DFT results

According to r2SCAN+rVV10, BaTh2P2Se2 [I-4] has an elastic shear modulus of 41 GPa and a modulus of elasticity of 104 GPa.
According to r2SCAN, V3Pd5Cu [Imm2] has an elastic shear modulus of 76 GPa and a modulus of elasticity of 198 GPa.
According to r2SCAN, Mo3C2 [R-3c] has an elastic shear modulus of 105 GPa and a modulus of elasticity of 283 GPa.
At the r2SCAN level, FeTiW6 [R-3m] shows an elastic shear modulus of 117 GPa and a modulus of elasticity of 307 GPa.